First-principles data

Formula; Space group; Method; Formation enthalpy [eV/atom]
Pb4Bi; R-3m; r²SCAN; 0.05
CsCdNO3Cl2; P6_3/mmc; r2SCAN+rVV10; -1.22
Ga2Zr3; P4/mbm; r²SCAN; -0.62
Al8Pd4Y; I4/mmm; r2SCAN+rVV10; -0.75